Calculated properties

According to B3LYP-D4/C-PCM with no outer waters, Ti(NH$_2$O)(OH)(H$_2$O)$_4$²⁺ (aq) (distorted pentagonal bipyramidal, singlet, ligand bound by 1 O on N and 1 amine N; ligand, in any protonation state: hydroxylamine) has a bond length from Ti to the ligand's O on N of 1.884 Å, a d(Ti–N_amine) of 2.054 Å, a Ti–O(hydroxide) bond distance of 1.787 Å, a shortest Ti–O(water) distance of 2.099 Å and a largest Ti–O$_w$ bond distance of 2.158 Å.